DFT results

SevenNet-0+D3(BJ) (machine-learned potential) run on Ba₂Zn₂PSbO (Cm, monoclinic) (remark: doubtful: it relaxed to a cell whose proportions differ from the given one's by over 8%) finished: softest optical mode frequency at q = 0 (negative if unstable) = 38.70 cm-1
LDA (VWN) run on Sr₄CuAuSb₂ (P4/mmm, tetragonal) (remark: doubtful: the gap is so narrow that the bands may be inverted) finished: hole effective mass mh* harmonically averaged over directions = 0.100 mₑ
BLYP run on SrLaVO₄ (Cmcm, orthorhombic) (remark: doubtful: it includes the strain energy of another functional's geometry) finished: ΔE relative to the I4mm configuration = 2.895 meV atom⁻¹
SevenNet-l3i5 (machine-learned potential) run on CsRbAu₆Se₄ (Cm, monoclinic) finished: G_VRH = 9.52 GPa, E_Hill = 25.90 GPa, polycrystalline Poisson's ratio ν (Hill average) = 0.360, polycrystalline longitudinal sound velocity = 2.211 km s⁻¹, speed of sound (shear waves, polycrystal) = 1.035 km s⁻¹, Debye temperature from elastic constants = 116.1 K
HSE06 run on AgZnNbO₄ (I4̄, tetragonal) finished: cell volume per atom = 16.9 Å³/atom
LDA run on PbSb₂O₆ (P3̄1m, trigonal), +1.5% uniaxial strain along [1-100] finished: conduction-band effective mass = 0.41 mₑ
SCAN run on SrTlO₃ (Pm3̄m, cubic) finished: cell volume per atom = 15.0 Å³/atom
r2SCAN run on VGaGe (P3₁12, trigonal), on the lattice of VSiGe finished: average DOS within approximately ±0.2 eV of the Fermi level = 0.508 states/eV per atom
HSE06 run on SrO (P6₃/mmc, hexagonal), +2% biaxial strain in the (11-20) plane, other dimensions held finished: calculated band gap = 4.31 eV; vs measured: unstrained SrO (Fm-3m): band gap = 5.7 eV
r2SCAN run on Zr₂Ti₅C₃N₄ (R3m, rhombohedral), +1.2% biaxial strain in the (0001) plane finished: out-of-plane strain normal to (0001) = -0.695 %
TPSS run on VFe₂Al (P4/mmm, tetragonal) (remark: doubtful: it includes the strain energy of another functional's geometry) finished: formation energy from the elements = -0.40 eV atom⁻¹
SevenNet-l3i5 (machine-learned potential) run on LaBiIn₂O₆ (P6̄m2, hexagonal) finished: formation energy from the elements = -1.94 eV atom⁻¹
r2SCAN run on Pd₄Ag₂ZnGa (P4/mmm, tetragonal), on the lattice of Pd4Ag2ZnHg finished: bulk modulus B = 103 GPa
PET-OMat-S (machine-learned potential) run on PdAu6Sn (I4/mmm) finished: elastic constant C44 = 16.65 GPa, polycrystalline Poisson's ratio ν (Hill average) = 0.449, polycrystalline longitudinal sound velocity = 2.971 km s⁻¹, speed of sound (shear waves, polycrystal) = 0.902 km s⁻¹, Debye temperature from elastic constants = 116.4 K
r2SCAN-L run on BaMoO₄ (I4₁/amd, tetragonal) finished: formation energy from the elements = -2.69 eV atom⁻¹; vs measured: BaMoO4 (I41/a): formation enthalpy = -370 kcal/mol, or -2.67 eV/atom (298 K)
PBEsol+D3(BJ) run on C₆H₁₂N₂Te₄ (P1̄, triclinic) finished: softest optical mode frequency at q = 0 (negative if unstable) = 44.30 cm-1
HSE06 run on MoMnCu₆ (P6̄m2, hexagonal), on the lattice of MoMnCo6 finished: calculated band gap = 0.00 eV
HSE06 run on MgYAu₂ (P6₃/mmc, hexagonal) finished: average DOS within approximately ±0.2 eV of the Fermi level = 0.538 states/eV per atom, G_VRH = 32.75 GPa, E_Hill = 87.57 GPa, elastic constant C11 = 132.2 GPa, elastic constant C12 = 74.53 GPa, elastic constant C13 = 59.39 GPa
PBEsol run on Tl₅AuO₂Se (P4/mmm, tetragonal) finished: average DOS within approximately ±0.2 eV of the Fermi level = 0.186 states/eV per atom
PBEsol run on Lu₄AsSb₂Bi (P2/m, monoclinic) finished: formation energy from the elements = -1.03 eV atom⁻¹
rVV10 run on C₁₀H₁₂N₂O₈S₂ (P1̄, triclinic), +2% biaxial strain in the (001) plane finished: E_strain = 0.420 meV atom⁻¹, average in-plane normal stress (+ tensile, − compressive) = 0.316 GPa
r2SCAN+SOC run on Rh₂Cu₃Pt₃ (C222, orthorhombic), on the lattice of Rh2Ir3Pt3 finished: calculated band gap = 0.00 eV
PBEsol run on CrRh₂Te₄ (C2/m, monoclinic), -2% biaxial strain in the (100) plane finished: average DOS within approximately ±0.2 eV of the Fermi level = 0.686 states/eV per atom, spin polarisation in the vicinity of the Fermi level = -2.66 %, highest spin magnetic moment among all atomic sites = 2.589 μ_B, E_strain = 6.490 meV atom⁻¹, average in-plane normal stress (+ tensile, − compressive) = -2.288 GPa
PBEsol run on Na4HClBr2 (P2/m) finished: ρ = 2.657 g/cm³, average nearest-neighbour interatomic distance = 2.750 Å, a = 6.904 Å, unit-cell edge length b = 3.997 Å, cell length c = 6.916 Å, β (conventional cell) = 109.3 degrees